compound & space group & case & method & remark & result \\
\hline
Mg2Pb3S5 & C2/m & Ga replacing Pb (site 1 of 2), 1/12 substitution & HSE06 & - & calculated widest gap near the Fermi level 0.469 eV; calculated gap between filled and empty levels 0.000 eV \\
RbAu2AsS4 & I222 & - & PBEsol+D3 & - & mean electron effective mass 0.58 electron masses \\
Mn3CdGe2 & P6/mmm & - & HSE06 & - & bulk modulus 55 GPa \\
KLaHf2O6 & C2/m & - & MACE-MPA-0+D3(BJ) (machine-learned potential) & - & bulk modulus 84 GPa \\
Hg5Se2Te3 & I-4m2 & - & TM & doubtful: it includes the strain energy of another functional's geometry & formation energy -0.08 eV per atom \\
MnRe5Cd2Ge4 & Cmmm & - & r2SCAN & not the ground state & calculated band gap 0.00 eV \\
ThSi2-type yttrium disilicide & - & Pt replacing Si, 1/20 substitution & rev-vdW-DF2 & doubtful: it includes the strain energy of another functional's geometry & substitution energy -2.90 eV \\
RbInAs & C2/m & - & HSE06 & - & calculated widest gap near the Fermi level 0.859 eV; calculated gap between filled and empty levels 0.859 eV \\
BaAg2InSe4 & I-42m & - & PBEsol & doubtful: the average over energy may be far from the value at the Fermi level itself, and can even change the other way & density of states within about 0.4 eV of the Fermi level 0.265 states/eV per atom \\
Mn2CoZn(110) surface & F-43m & d_slab = 6.0 Å & r2SCAN & doubtful & work function 4.64 eV \\
W2B & I4/mcm & Se substituting for B, 1 in 8 & SevenNet-0 (machine-learned potential) & - & substitution energy 3.89 eV \\
Ag12Ga3Sn & P4/mmm & Si replacing Ga (site 2 of 2), 1/6 substitution & r2SCAN & - & substitution energy 0.88 eV \\